HSE06 predicts that ordered Hf0.5Zr0.5VS4 (space group P1, triclinic) (remark: doubtful: it includes the strain energy of another functional's geometry) has a formation energy referenced to the Pc phases of HfVS4 and ZrVS4 of -0.074 meV atom⁻¹.